First-principles data

According to vdW-DF-C09, Cd substituting for Nb in Ba2LaNbO6 (C2/m) (1 in 4) (remark: doubtful: it includes the strain energy of another functional's geometry) has a substitution energy E_sub of 10.77 eV. According to MACE-MPA-0 (machine-learned potential), Lu substituting for Ba in Ba2Nb5O9 (P4/mmm) (1 in 4) has a substitution energy E_sub of 1.50 eV. According to DFT-PBEsol, the Al(Zn) defect (next to 3 Pt and 5 Zn) in Ca₃Pt₄Zn₇ (P1̄) (1 in 14) has a substitution energy E_sub of -0.55 eV. According to DFT-r2SCAN, the Au(Rh) defect (next to 7 Mg, 6 Rh and 1 V) in Mg₃VRh₄ (R3̄m) (1 in 16) has a substitution energy E_sub of 0.19 eV. According to vdW-DF2, the Zr(V) defect in VNbCSn (P3̄m1) (1 in 8) (remark: doubtful: it includes the strain energy of another functional's geometry) has a substitution energy E_sub of -0.70 eV. According to r²SCAN+D3(BJ), the Te(As) defect in B₄P₂AsSb (P4̄m2) (1 in 8) (remark: doubtful) has a substitution energy E_sub of 2.57 eV. At the mBEEF level, the F(N) defect (next to 4 Hf and 2 W) in HfW₃N₂ (P4mm) (1 in 8) (remark: doubtful: it includes the strain energy of another functional's geometry) shows a substitution energy E_sub of 0.95 eV. According to DFT-r2SCAN, Zn substituting for Sn in Ca5Sn2Sb (Fmmm) (1 in 8) has a substitution energy E_sub of 1.66 eV. According to DFT-HSE06, the Se(Cl) defect (next to 1 Au) in Cs₂CuAuCl₆ (I4/mmm) (1 in 18) has a substitution energy E_sub of 1.89 eV. According to MS-B86bl, the In(Ge) defect in Li₂BaCd₂Ge₂ (R3̄m) (1 in 8) (remark: doubtful: it includes the strain energy of another functional's geometry) has a substitution energy E_sub of 0.50 eV. According to DFT-PBEsol, the Ag(Ca) defect in Ca₂SiS₄ (Fddd) (1 in 8) has a substitution energy E_sub of 5.05 eV. According to PET-OMat-S (machine-learned potential), the Si(Ge) defect (9-fold site) in Sc₃Ni₄Ge₄ (Immm) (1 in 12) has a substitution energy E_sub of -0.12 eV. At the DFT-PBEsol level, the Mn(Mo) defect (next to 6 Ge and 4 Si) in WMo₂Ge₃Si₃ (Cm) (1 in 6) shows a substitution energy E_sub of 0.96 eV. At the PET-OMat-S (machine-learned potential) level, the Ni(Au) defect (site 1 of 3) in PtAu₃ (Pmm2) (1 in 24) shows a substitution energy E_sub of 0.27 eV. According to DFT-r2SCAN, the Ni(Pd) defect in Hf₄PdGa (P4/mcc) (1 in 4) has a substitution energy E_sub of 0.48 eV. According to PET-OMat-S+D3(BJ) (machine-learned potential), As substituting for P in AuPSe4 (P-1) (1 in 6) has a substitution energy E_sub of 0.54 eV.